{"formula": "amorphous InGaZnO4 (cooled at 270 K/ps)", "case": "O atom (neighbours Ga at 1.80 Å (which has 4 O), Ga at 1.91 Å (5 O), In at 2.18 Å (5 O); 1.93 Å from the defect) at an O vacancy (charge +2; the missing O was bonded to 1 In, 2 Ga and 1 Zn; nearest metals Ga at 2.1 Å, In at 2.2 Å, Ga at 2.3 Å, Zn at 2.4 Å and Ga at 3.6 Å)", "xc": "HSE06 on r2SCAN geometries", "remark": "such values missed their lab check; a learned potential made the glass", "C_Q(¹⁷O) [MHz]": 6.23, "quadrupolar asymmetry": 0.11}